DFT results

- bixbyite Y₂O₃, interstitial N diffusion, q=-3: HSE06 hybrid DFT (remark: In r2SCAN a form with the displaced host atom further from the guest, or the host further rearranged, lies up to 0.3 eV below the lowest compact form; this method missed its lab check) barrier to long-range migration in 3D 2.13 eV
- monoclinic La₃Si₂O₈Cl in C2/c, interstitial Cl diffusion, ion charge: -1, path: the easiest: r²SCAN on a learned potential's paths migration energy barrier 0.16 eV
- SiC, S migration by the interstitial mechanism, 3C, charge 0: r2SCAN meta-GGA (remark: r2SCAN's barrier changed by +0.32 eV from the smaller supercell to the larger, so it may not be converged in the cell's size; this method missed its lab check) barrier to long-range migration in 3D 1.29 eV
- GeO2, Na migration by the interstitial mechanism, rutile, charge +1: HSE06 hybrid DFT (remark: this method missed its lab check) Em along [0 0 1] 0.21 eV